DFT results

[DD-PBE0 on HSE06 geometries] bixbyite diindium trioxide (space group Ia3̄), Zn-Mg pair (Zn_In–Mg_In), charge -1, spin 1/2, on the In site with 6 O at a mean 2.18 Å and the In site with 6 O at a mean 2.19 Å, about C1 symmetry, nucleus: In with 6 O at 2.15 to 2.20 Å, 2.17 Å from the atom with the most spin (remark: this charge is never the stable one): NQCC of ¹¹⁵In = -124 MHz, Voronoi spin population of the atom = -0.008 electrons